Simulation summary

- gas-phase reaction Ta(NH$_2$)$_2$Br$_3$ + NH$_3$ → Ta(NH$_2$)$_3$Br$_2$ + HBr: PBE0-D3(BJ)//ωB97X-D3(BJ) (remark: the same calculation in ωB97M-V missed its lab check on activation energies; the saddle lies below the separated products) activation enthalpy at 298 K (from separated reactants, singlet path) 16.5 kJ/mol
- gas-phase reaction TaBr$_3$F$_2$ + HF → TaBr$_2$F$_3$ + HBr: r²SCAN-D4//ωB97X-D3(BJ) (remark: the same calculation in ωB97M-V missed its lab check on activation energies) activation enthalpy at 298 K (from separated reactants, singlet path) -22.2 kJ/mol
- gas-phase reaction Ta(CH$_3$O)$_4$(NH$_2$) + NH$_3$ → Ta(CH$_3$O)$_3$(NH$_2$)$_2$ + CH$_3$OH: ωB97M-V//ωB97X-D3(BJ) (remark: this method missed its lab check on activation energies; the saddle lies below the separated products) activation enthalpy at 298 K (from separated reactants, singlet path) 15.7 kJ/mol
- exchange reaction TaH$_3$F$_2$(g) + SiH$_4$(g) → TaH$_4$F(g) + SiH$_3$F(g): CCSD(T)//ωB97X-D3(BJ) (remark: not checked against measurements; the saddle lies below the separated products; its basis overbinds saddles with such heavy atoms, so the barrier is probably too low) activation enthalpy at 298 K (from separated reactants, singlet path) 95.9 kJ/mol
- the gas-phase insertion SiH(CH3)3 + SiHCl → CH3SiH(CH3)SiHClCH3: ωB97M-V//ωB97X-D3(BJ) (remark: this method missed its lab check on activation energies) activation enthalpy at 298 K (from separated reactants, singlet path) 71.7 kJ/mol
- gas-phase oxidative-addition pathway from IrH(CO)$_3$ + CH$_4$ to IrH$_2$(CH$_3$)(CO)$_3$: r²SCAN-D4//ωB97X-D3(BJ) (remark: the same calculation in ωB97M-V missed its lab check on activation energies) activation enthalpy at 298 K (from separated reactants, singlet path) 86.9 kJ/mol
- gas-phase silylation NiCp(NO) + SiH4 → Ni(SiH3)(NO) + CpH: PW6B95-D3(BJ)//ωB97X-D3(BJ) (remark: not checked against measurements; the saddle lies below the separated products; spin-contaminated) activation enthalpy at 298 K (from separated reactants, singlet path) 161.8 kJ/mol
- gas-phase reaction MoO$_2$(OH)Cl + H$_2$O → MoO$_2$(OH)$_2$ + HCl: CCSD(T)//ωB97X-D3(BJ) (remark: the same calculation in ωB97M-V missed its lab check on activation energies; its basis overbinds saddles with such heavy atoms, so the barrier is probably too low) activation enthalpy at 298 K (from separated reactants, singlet path) 43.5 kJ/mol
- gas-phase abstraction reaction of Al(C$_2$H$_5$)$_3$ with CF$_3$ to give Al(C$_2$H$_4$)(C$_2$H$_5$)$_2$ and CHF$_3$: PW6B95-D3(BJ)//ωB97X-D3(BJ) (remark: the same calculation in ωB97M-V missed its lab check on activation energies) activation enthalpy at 298 K (from separated reactants, doublet path) 5.7 kJ/mol
- gas-phase ligand exchange GaF3 + Si(CH3)3(N(CH3)2) → Ga(N(CH3)2)F2 + SiF(CH3)3: PW6B95-D3(BJ)//ωB97X-D3(BJ) (remark: not checked against measurements) activation enthalpy at 298 K (from separated reactants, singlet path) -74.1 kJ/mol
- gas-phase conversion of the N,N'-dimethylacetamidinate complex Rh(Me-amd)(CO)$_2$ to RhH(Me-amd)F(CO)$_2$ by oxidative addition of HF, Me-amd: N,N'-dimethylacetamidinate: PW6B95-D3(BJ)//ωB97X-D3(BJ) (remark: the same calculation in ωB97M-V missed its lab check on activation energies) activation enthalpy at 298 K (from separated reactants, singlet path) 165.9 kJ/mol
- homogeneous gas-phase silylation step VCl$_4$ + SiH$_4$ → V(SiH$_3$)Cl$_3$ + HCl: PBE0-D3(BJ)//ωB97X-D3(BJ) (remark: not checked against measurements) activation enthalpy at 298 K (from separated reactants, doublet path) 137.3 kJ/mol
- formation of CH$_3$Si(CH$_3$)$_2$SiCl$_2$CH$_3$ from Si(CH$_3$)$_4$ and SiCl$_2$ via gas-phase insertion: ωB97M-V//ωB97X-D3(BJ) (remark: this method missed its lab check on activation energies) activation enthalpy at 298 K (from separated reactants, singlet path) 110.3 kJ/mol
- gas-phase reaction Si(CH$_3$)(NH$_2$)$_3$ + NH$_3$ → Si(NH$_2$)$_4$ + CH$_4$: ωB97M-V//ωB97X-D3(BJ) (remark: this method missed its lab check on activation energies) activation enthalpy at 298 K (from separated reactants, singlet path) 174.8 kJ/mol
- gas-phase reaction Sn(CH$_3$)(NH$_2$)$_3$ + NH$_3$ → Sn(NH$_2$)$_4$ + CH$_4$: r²SCAN-D4//ωB97X-D3(BJ) (remark: the same calculation in ωB97M-V missed its lab check on activation energies) activation enthalpy at 298 K (from separated reactants, singlet path) 129.8 kJ/mol
- gas-phase activation of HBr by Ir(acac)(CO)$_2$ to give the oxidative-addition product IrH(acac)Br(CO)$_2$, acac: acetylacetonate: PW6B95-D3(BJ)//ωB97X-D3(BJ) (remark: the same calculation in ωB97M-V missed its lab check on activation energies) activation enthalpy at 298 K (from separated reactants, singlet path) 50.4 kJ/mol
- the gas-phase abstraction ScBr3 + GeH3 → ScBr2 + GeH3Br: r²SCAN-D4//ωB97X-D3(BJ) (remark: the same calculation in ωB97M-V missed its lab check on activation energies; the saddle lies below the separated products; a lower saddle may exist) activation enthalpy at 298 K (from separated reactants, doublet path) 14.1 kJ/mol
- gas-phase oxidative addition Cu(hfac) + SiH2Cl2 → Cu(SiH2Cl)(hfac)Cl, hfac: hexafluoroacetylacetonate: PBE0-D3(BJ)//ωB97X-D3(BJ) (remark: the same calculation in ωB97M-V missed its lab check on activation energies) activation enthalpy at 298 K (from separated reactants, triplet path) 157.6 kJ/mol
- gas-phase silylation WH2Cp2 + Si2Cl6 → WH(SiCl3)Cp2 + SiHCl3: PBE0-D3(BJ)//ωB97X-D3(BJ) (remark: not checked against measurements; part of the path wasn't followed, so the barrier may be higher) activation enthalpy at 298 K (from separated reactants, singlet path) 60.3 kJ/mol
- RhCl3 + CH3CH2I → Rh(C2H5)Cl3I (gas phase, oxidative addition): r²SCAN-D4//ωB97X-D3(BJ) (remark: the same calculation in ωB97M-V missed its lab check on activation energies; a ground state's spin is unsure; backside and radical paths weren't searched) activation enthalpy at 298 K (from separated reactants, triplet path) -27.3 kJ/mol
- gas-phase reaction B(CH$_3$)$_3$ + N$_2$H$_4$ → B(CH$_3$)$_2$(NHNH$_2$) + CH$_4$: PW6B95-D3(BJ)//ωB97X-D3(BJ) (remark: the same calculation in ωB97M-V missed its lab check on activation energies) activation enthalpy at 298 K (from separated reactants, singlet path) 82.5 kJ/mol
- the gas-phase protolysis WClF5 + HCl → WCl2F4 + HF: PBE0-D3(BJ)//ωB97X-D3(BJ) (remark: the same calculation in ωB97M-V missed its lab check on activation energies) activation enthalpy at 298 K (from separated reactants, singlet path) 96.9 kJ/mol
- the gas-phase protolysis Si(CH3)3(N(CH3)2) + CH3C(O)OH → Si(CH3)3(OC(CH3)(O)) + HN(CH3)2: r²SCAN-D4//ωB97X-D3(BJ) (remark: the same calculation in ωB97M-V missed its lab check on activation energies) activation enthalpy at 298 K (from separated reactants, singlet path) 5.0 kJ/mol
- gas-phase protolysis ScCp2Cl + HCl → ScCpCl2 + CpH: PW6B95-D3(BJ)//ωB97X-D3(BJ) (remark: the same calculation in ωB97M-V missed its lab check on activation energies; the saddle lies below the separated products) activation enthalpy at 298 K (from separated reactants, singlet path) 3.0 kJ/mol